With DFT (PBEsol), we obtain for a (010)-oriented surface of demicheleite-(I) (bismuth thioiodide) [Pnma] (8.4 Å film) an ionisation energy of 6.03 eV. When BiSI (Pnma) is measured, the ionisation energy is 6.1 eV (approximate, BiOI contamination on sample surface).
With PBE+D3(BJ), we obtain for the (110) surface of CsRbCl2 [P4/mmm] (10.1 Å film) an ionisation energy of 5.76 eV.
Calculations on a sheet of Bi2Te3 [R-3m] (2 layers) with PBE0@PBE yield an ionisation energy of 5.35 eV. In experiments on Bi2Te3 (R-3m), the ionisation energy is 5.3 eV (photoemission threshold).
Calculations on CaISbSr (110) [P4/mmm] (16.5 Å film) with PBE+D3(BJ) yield an ionisation energy of 3.41 eV.